Calculations on Ni6O5F2 (R-3m) with r²SCAN+U+rVV10 yield an atomic volume of 9.6 Å³ per atom.

With DFT (r2SCAN), we obtain for SrCoF6 (R-3) an atomic volume of 11.9 Å³ per atom.